LAK on r2SCAN geometries predicts that an O atom (bonded to 2 Ga and 1 Zn; 3.93 Å from the defect) at an O vacancy (charge +2; the missing O was bonded to 3 Ga and 1 Zn; nearest metals Ga at 2.1 Å, Zn at 2.3 Å, Ga at 2.4 Å, Ga at 2.4 Å and Ga at 3.1 Å) in low-density amorphous structure of InGaZnO4 at 5.53 grams per cubic centimetre (remark: such values missed their lab check; a learned potential made the glass) has a C_Q(¹⁷O) of 4.99 MHz.